Calculated properties

Compound; System; Theory; Remark; Result
free-standing Hf0.5Zr0.5O2 slab (parent phase: tetragonal P42/nmc, orientation: (112), cation layers: 8); 5 H2O adsorbed on each side of the slab per 37 Å² cell, Hf and Zr on alternating planes, indexed to a 3.6 × 3.6 × 5.2 Å bulk cell; PBEsol on r²SCAN+rVV10 geometries; "the same calculation in r2SCAN+rVV10 missed its lab check; it may have no barrier to the lower form; rough, as the bare film leaves this phase; only metastable"; ΔE_ads per H2O vs. the bare slab (exothermic if negative) -1.049 eV
isolated slab with 12 metal-atom layers built from bulk ferroelectric Pca21 HfO2 in the (101) orientation; spontaneous polarization along c, positive termination gains 1 F⁻ and negative termination has 1 O swapped for F, both per 36 Å²; PBEsol on r²SCAN+rVV10 geometries; "not checked against measurements; the bare film is only metastable"; reaction energy per pair of surface charges added to the bare film, consuming HF and releasing H2O (negative = favorable) -4.735 eV
unsupported (001) nanosheet comprising 6 cationic layers of orthorhombic Pbcn-ZrO2; hkl in the 5.0 × 5.6 × 5.2 Å cell setting, 1 H2O/28 Å² adsorbed on each face; one-shot HSE06 on r²SCAN+rVV10 orbitals and geometries; "the same calculation in r2SCAN+rVV10 missed its lab check; the Pbcn crystal isn't quite a minimum; it may have no barrier to the lower form; rough, as the bare film leaves this phase; only metastable"; ΔE_ads per H2O vs. the bare slab (exothermic if negative) -1.474 eV